## Cu3TaSe4 in I-42m
vdW-DF2 results
remark: doubtful
m$_e$*: 0.46 m_0

## ordered Mg$_{0.4}$Hg$_{0.4}$Zn$_{0.2}$Te in I$\bar{4}$m2, no. 119
DFT-PBEsol results
Debye temperature (elastic): 162.2 K

## AlLu$_2$TaO$_7$ in Cmcm, no. 63
MACE-MPA-0 (machine-learned potential) results
remark: without LO-TO splitting
maximum zone-center phonon frequency (no LO-TO splitting): 942 cm^-1

## ScRh$_4$In$_3$ in R$\bar{3}$m, no. 166, applied [1$\bar{1}$00]–[0001] shear of +4.5%
HSEsol results
computed VBM–CBM gap: 0.00 eV

## Ca$_3$Al$_2$O$_6$ in I4/mmm, no. 139
DFT-PBEsol results
remark: without LO-TO splitting
maximum zone-center phonon frequency (no LO-TO splitting): 760 cm^-1

## TeBr in C2/m, no. 12, applied [010]–[100] shear of +1.12%
r2SCAN+D3(BJ) results
E$_{strained}$ − E$_{unstrained}$: 0.178 meV per atom
τ$_{shear}$: 0.153 GPa

## BaCdO2 in P4/nmm
DFT-HSE06 results
computed smallest valence-to-conduction band gap at the same k-point: 3.073 eV
median optical transition energy: 8.346 eV

## ordered Cs$_{1.5}$Rb$_{0.5}$Se in P$\bar{4}$m2, no. 115
optB88-vdW results
reciprocal of the direction-averaged inverse hole effective mass: 1.976 m_0

## La2Sb in I4/mmm
SCAN results
electronic density of states near the Fermi level (within about 0.2 eV): 1.234 states/eV per atom

## InVO$_4$ in I4$_1$/a, no. 88, applied [100]–[001] shear of +4.5%
PET-OMAD-S (machine-learned potential) results
E$_{strained}$ − E$_{unstrained}$: 1.927 meV per atom
τ$_{shear}$: 1.270 GPa

## HgGaBr$_4$ in P$\bar{1}$, no. 2, +4.5% (001) biaxial strain
PBE0 results
computed smallest valence-to-conduction band gap at the same k-point: 4.204 eV

## Al$_2$Se$_3$S$_2$ in Cm, no. 8
PET-OMAD-S (machine-learned potential) results
lowest ω$_{opt}$(Γ) (< 0 if imaginary): 112.8 cm^-1

## CrIn in Fd$\bar{3}$m, no. 227
DFT-PBEsol results
mean atomic volume: 17.5 Å^3/atom

## Li$_2$TiBr$_6$ in P$\bar{3}$1m, no. 162
HSE06+D3(BJ) results
computed VBM–CBM gap: 2.57 eV

## TaRhCoPt in Pmmm, +1% uniaxial strain along [001], other dimensions held
r2SCAN-L results
electronic density of states near the Fermi level (within about 0.2 eV): 0.330 states/eV per atom
mean carrier speed at the Fermi energy: 3.888 10⁵ m/s
spin polarization ratio near the Fermi energy: -67.90 %
largest single-site spin moment (m$_{max}$): 0.935 μB

## YFeZn$_5$ in P4/mmm, no. 123
DFT-r2SCAN results
remark: not the ground state
electronic density of states near the Fermi level (within about 0.4 eV): 0.612 states/eV per atom
largest single-site spin moment (m$_{max}$): 2.725 μB

## MgY$_2$S$_3$ in P$\bar{3}$m1, no. 164
DFT-HSE06 results
E$_{form}$: -1.97 eV per atom

## ordered Sn$_{0.75}$Ge$_{0.25}$Se in P2/c, no. 13
DFT-PBEsol results
mean atomic volume: 25.1 Å^3/atom

## Mn$_5$Co$_6$Si in Immm, no. 71, +3% (001) biaxial strain
DFT-PBEsol results
computed VBM–CBM gap: 0.00 eV

## ScSiSe$_3$ in P$\bar{3}$1m, no. 162
rVV10 results
mean atomic volume: 24.9 Å^3/atom

## FePtSe in P-3m1
r2SCAN+D3(BJ) results
computed VBM–CBM gap: 0.00 eV

## ordered In$_{0.75}$Al$_{0.25}$Sb in P2/m, no. 10, applied [100]–[010] shear of +1.2%
DFT-r2SCAN results
computed VBM–CBM gap: 0.00 eV

## Sc$_2$FeC$_2$ in C2/m, no. 12
MGGAC results
total magnetic moment per atom: 0.50 μB/atom

## Ti$_2$CoPt$_2$Si$_4$ in P$\bar{3}$m1, no. 164
DFT-HSE06 results
lowest ω$_{opt}$(Γ) (< 0 if imaginary): 60.16 cm^-1